DFT results

With vdW-DF-cx, we obtain for monoclinic Ba3CuIn [C2/m] a density of states within about 0.2 eV of the Fermi level of 0.979 states/eV per atom. With r²SCAN, we obtain for Heusler TiNi2Ga(110) surface (6.2 Å thick film) a density of states within about 0.2 eV of the Fermi level of 0.603 states/eV per atom.